Simulation summary

La$_2$Pd$_2$Y (#127) by DFT-r2SCAN => La-5d N(E$_F$) per eV per La atom 1.29, La-4f N(E$_F$) per eV per La atom 0.12, Y-4d N(E$_F$) per eV per Y atom 1.14, Pd-4d N(E$_F$) per eV per Pd atom 0.12
Sr2MgPt4Zn3 (P-4m2) by DFT-r2SCAN => imaginary part of the interband dielectric function at 0.5 eV 36, imaginary part of the interband dielectric function at 0.75 eV 41, imaginary part of the interband dielectric function at 1 eV 46, imaginary part of the interband dielectric function at 1.25 eV 36, imaginary part of the interband dielectric function at 1.5 eV 25, imaginary part of the interband dielectric function at 2 eV 17
CrW3(PO4)6 (P1) by r²SCAN+U => Cr 3d PDOS per atom integrated over occupied states 4.0, Cr 3d-band center vs. VBM (occupied states) -2.89 eV, W 5d PDOS per atom integrated over occupied states 3.2, W 5d-band center vs. VBM (occupied states) -5.72 eV, P 3p PDOS per atom integrated over occupied states 1.0, P 3p-band center vs. VBM (occupied states) -6.96 eV
PtS$_7$Ta$_2$ (#12) by r²SCAN+rVV10 => plasma energy 0.57 eV, Fermi-surface rms average of v$_F$ 1.65 ×10⁵ m/s, electrical resistivity times electron MFP 270 ×10⁻¹⁶ Ω m², ħω_p,min 0.30 eV, largest intraband plasma frequency 0.73 eV, resistivity–mean free path product along the best axis 175 ×10⁻¹⁶ Ω m²
C$_{10}$H$_{10}$Cu$_2$O$_{12}$ (#14) by r²SCAN+rVV10 => energy above the convex hull 126 meV/atom, E$_{coh}$ per atom 4.97 eV per atom, density ρ 2.26 g cm⁻³
La4Ni3Ge12 (Pmm2) by DFT-r2SCAN => La 5d PDOS per atom integrated over occupied states 2.3, centre of gravity of the occupied La 5d states with respect to the Fermi energy -2.67 eV, La 4f PDOS per atom integrated over occupied states 0.2, centre of gravity of the occupied La 4f states with respect to the Fermi energy -1.82 eV, Ni 3d PDOS per atom integrated over occupied states 8.9, centre of gravity of the occupied Ni 3d states with respect to the Fermi energy -2.19 eV
CaGa$_4$Ir$_4$La (#123) by DFT-r2SCAN => D(E$_F$) with spin-orbit interaction 0.53 per eV per atom
RbMgNiCl6 (C2) by DFT-HSE06 => theoretical band gap E$_g$ 1.48 eV
Ca4AuSnN2 (Amm2) by DFT-r2SCAN => cell volume per atom 21.0 A^3/atom
Au$_2$La$_2$Si$_4$YZn$_2$ (#71) by DFT-r2SCAN => Au 5d PDOS per atom integrated over occupied states 9.6, centre of gravity of the occupied Au 5d states with respect to the Fermi energy -5.37 eV, Zn 3d PDOS per atom integrated over occupied states 9.9, centre of gravity of the occupied Zn 3d states with respect to the Fermi energy -7.70 eV, Si 3p PDOS per atom integrated over occupied states 3.3, centre of gravity of the occupied Si 3p states with respect to the Fermi energy -3.20 eV
FeLi$_2$O$_6$Pu (#146) by DFT-HSE06 => theoretical band gap E$_g$ 2.27 eV
CuK$_3$S$_2$ (#167) by r²SCAN+rVV10 => energy separation ΔE to the next valence band 0.00 eV
Mn2CrF6 (P42/mnm) by r²SCAN+U => minimum chromium–fluorine bond distance d$_{min}$ 2.00 angstrom, minimum manganese–fluorine bond distance d$_{min}$ 2.07 angstrom
Cl$_5$CuFr$_3$ (#140) by r²SCAN+rVV10 => mean Bader effective charge Q$_B$ of Fr 0.88 e, mean Bader effective charge Q$_B$ of Cu 0.96 e, mean Bader effective charge Q$_B$ of Cl -0.72 e
PdSc$_2$Zn$_{16}$ (#160) by DFT-r2SCAN => principal component of the electric field gradient at the palladium site -0.46 ×10²¹ V/m², asymmetry parameter η of the Pd EFG tensor 0.00, Pd quadrupolar coupling magnitude 7.32 MHz, highest NQR transition frequency for Pd 2.20 MHz
GeNSc$_2$ (#166) by DFT-r2SCAN => average Bader volume of Sc 10.2 Å3, average Bader volume of Ge 26.1 Å3, average Bader volume of N 14.7 Å3